Simulation summary

| Compound | Symmetry | Case | Method | Remark | Result |
|---|---|---|---|---|---|
| fcc nickel | - | gallium substitutional | PBEsol | the same calculation in RPBE missed its lab check | isotropic principal value of the elastic dipole (positive if it expands the crystal) 3.2 eV |
| the gas-phase dissociative ionization e⁻ + CF2=CH → CF2⁺ + CH + 2 e⁻ | - | parent molecule: 2,2-difluorovinyl radical | PBE0-D3(BJ)//ωB97X-D3(BJ) | not checked against measurements | thermochemical threshold energy at 0 K 16.42 eV |
| gold (Au) | Fm-3m, cubic | freestanding 1.24-nm-thick (100)-oriented thin film, 6 monolayers, 300 K, transport along [001] | PBEsol + non-self-consistent spin-orbit coupling on rescaled r2SCAN geometries | not checked against measurements | ballistic conductance per width (Fermi level shifted by -0.2 eV) 12.6 G₀/nm; ballistic conductance per width (Fermi level shifted by -0.1 eV) 12.5 G₀/nm; ballistic conductance per width (Fermi level shifted by +0.1 eV) 12.3 G₀/nm; ballistic conductance per width (Fermi level shifted by +0.2 eV) 13.1 G₀/nm |
| a 6-atom Ag cluster on hydroxylated α-Al2O3(0001), with 15.3 bridging OH per nm² | - | lowest form found, unreacted with the surface | rev-vdW-DF2 | the same calculation in r2SCAN+rVV10 missed its lab check; the flat form isn't level | binding energy per atom against isolated adatoms (positive if bound) 1.21 eV; energy to detach one atom as an isolated adatom 1.93 eV; energy per atom relative to the bulk metal 1.08 eV; binding energy per atom against free atoms (positive if bound) 1.69 eV; energy to split into adsorbed clusters of 4 and 2 atoms 1.39 eV; energy to split into adsorbed clusters of 3 and 3 atoms 2.40 eV |
| hydroxylated monoclinic HfO2(-111), with 2.3 terminal OH and 2.3 bridging OH per nm² | - | F atom (bonded to W; F-W 1.84 Å; one of 2 alike) of intact adsorbed WF6, coverage 0.76 per nm² | r2SCAN ΔSCF on r2SCAN+rVV10 geometries | not checked against measurements | core-level F 1s binding-energy shift (relative to F bonded to W in gaseous WF6) -3.05 eV; initial-state part of the F 1s shift (relative to F bonded to W in gaseous WF6) -1.60 eV; final-state (screening) part of the F 1s shift (relative to F bonded to W in gaseous WF6) -1.45 eV |
| cubic boron arsenide | - | hydrogen interstitial, uncharged, spin moment 1 μ_B per defect, 1e20 defects per cm³ | r2SCAN + T-matrix and Boltzmann transport | this method missed its lab check; leaves out scattering by the defect's spin or reorientation; rough, as an atom is too loosely held to be harmonic | reduction of the lattice thermal conductivity at 300 K 87 %; added thermal resistivity at 300 K 4.4 m K/kW |
| antiparallel-stacked heterobilayer of ZrSe2 atop GaSe with the stacking sequence AbbA BaC | - | sites labeled bottom to top, uppercase for anions and lowercase for cations, strained to the same lattice parameter | rev-vdW-DF2 with spin-orbit coupling | not checked against measurements | calculated band gap 0.3 eV |
| alpha-quartz silica | P3_221, trigonal | arsenic-for-silicon substitution next to a sulfur-for-oxygen substitution, charge +1, atom: As with 3 O at 1.69 to 1.70 Å and 1 S at 2.10 Å, part of the defect | PBEsol ΔSCF on r2SCAN geometries | such values missed their lab check | core-level As 3d binding-energy shift (relative to As on Si's site at charge +1) -0.67 eV |